Computed values

Q: What does HSE06 give for Cs2MoOBr5 (I4mm)?
A: The calculated energy band gap is 2.46 eV.

Q: What does evGW0@r2SCAN give for B2PAs (Cm)?
A: The calculated energy band gap is 1.71 eV.

Task: estimate the r2SCAN result for KSn2As2 (R-3m).
Answer: calculated energy band gap 0.00 eV

Q: What does SOGGA give for CoIn4Cu5 (P3m1) (on the lattice of CoAg4Cu5)?
A: The calculated energy band gap is 0.00 eV.